Calculated properties

gas-phase protolysis Pt(CH3)2(cod) + HBr → Pt(CH3)(cod)Br + CH4, cod: 1,5-cyclooctadiene
functional: r2SCAN-D4//ωB97X-D3(BJ)
remark: the same calculation in ωB97M-V missed its lab check on activation energies
activation enthalpy at 298 K (from separated reactants, singlet path): 12.4 kJ/mol

Ta(CH3)3Cl2 + OH → Ta(CH2)(CH3)2Cl2 + H2O (abstraction, gas phase)
functional: transition-state theory with Eckart tunneling on PBE0-D3(BJ)//ωB97X-D3(BJ)
remark: not checked against measurements; overstated, as the saddle lies below the reactants; the pair may be trapped as a complex
log10 of the rate constant in cm³ molecule⁻¹ s⁻¹ (100 °C, high-pressure limit): -9.3
log10 of the rate constant in cm³ molecule⁻¹ s⁻¹ (200 °C, high-pressure limit): -9.7
log10 of the rate constant in cm³ molecule⁻¹ s⁻¹ (300 °C, high-pressure limit): -10.1
log10 of the rate constant in cm³ molecule⁻¹ s⁻¹ (400 °C, high-pressure limit): -10.4

amorphous In-Ga-Zn oxide (In:Ga:Zn = 2:1:1), O atom (bonded to 2 In and 1 Ga; 2.53 Å from the defect) at an O vacancy holding one H (charge +1; as H on metal; the missing O was bonded to 1 In, 2 Ga and 1 Zn; nearest metals Ga at 1.8 Å, Zn at 1.8 Å, In at 2.2 Å, Ga at 2.9 Å and In at 3.7 Å)
functional: r²SCAN
remark: not checked against measurements; a learned potential made the glass; without the cell's charged background, about 0.2 eV higher per unit of positive charge; with the core hole its sign may differ
initial-state O 1s binding-energy shift (relative to its element's mean in the defect-free film): -0.45 eV
initial-state O 1s binding-energy shift (relative to the same atom without the defect): 0.00 eV

bixbyite In2O3 (#206), Zn–vacancy complex (Zn_In–Vac_In), on the In site with 6 O neighbours at a mean 2.18 Å and the In site with 6 O neighbours at a mean 2.19 Å, net spin 2 μB at charge 0 and 1 μB at charge -1
functional: DD-r2SCAN
transition level above valence band (0/-1): 2.12 eV
transition level below conduction band (0/-1): 1.40 eV

hexagonal La2O3 (P-3m1), interstitial H next to interstitial O, charge -1, at a 6-fold site of O, C2h symmetry, local vibrational mode: the 3rd highest of 5
functional: r²SCAN
remark: the structure may be metastable in r2SCAN
share of the mode's kinetic energy (on the defect's H): 0.93
angle of the motion from the c axis (for the defect's H): 60 degrees

zinc-blende GaAs (F-43m), O on As's site next to a vacancy of Ga, net spin 2 μB at charge 0 and 1 μB at charge -1
functional: DD-r2SCAN
remark: such values missed their lab check
effective phonon energy (charge 0, along the 0/-1 configuration coordinate): 10 meV
relaxation energy (charge -1, from the geometry of charge 0): 0.25 eV
Huang Rhys factor (charge -1, from the geometry of charge 0): 19
effective phonon energy (charge -1, along the 0/-1 configuration coordinate): 12 meV

HfO2 in the centrosymmetric orthorhombic Pbcn structure with scandium substituting for 3.12% of the cations and hydrogen for 1.56% of the anions, stress-free, one quasi-random Hf31ScO63H cell
functional: r²SCAN
remark: not checked against measurements
energy relative to the polar Pca21 phase: 28.5 meV per formula unit

pristine Co(0001) surface, reaction H2O → OH* + H* (dissociative adsorption), 0.84 nm² cell
functional: rev-vdW-DF2//r2SCAN+rVV10
remark: not checked against measurements
adsorption energy before reaction (negative if bound): -0.43 eV
reaction energy (from the separated reactants to the product): -0.95 eV